DFT results

1. Ga1 S6 Sc3 (#36): r²SCAN E(VB) − E(VB−1) 0.18 eV